LiF [Fm-3m], (111) facet, one face of a slab cut with steps, 16.1 Å thick, lateral cell 5.64 by 5.64 Å, included angle 60°, F lying 2.20 Å under that face's outermost atom by r2SCAN (remark: a lower structure may be missing; may depend on the slab's thickness) => QTAIM atomic charge -0.91 e, closest F-Li contact 1.887 angstrom
BeO [P6₃mc], (0001) facet, wurtzite phase, slab thickness 21.9 Å, stepped cut, in-plane cell vectors of 5.39 and 5.39 Å at 60° to each other, Be at a depth of 0.11 Å from the outermost atom on one face by r2SCAN (remark: may depend on the slab's thickness) => QTAIM atomic charge 1.73 e, closest Be-O contact 1.547 angstrom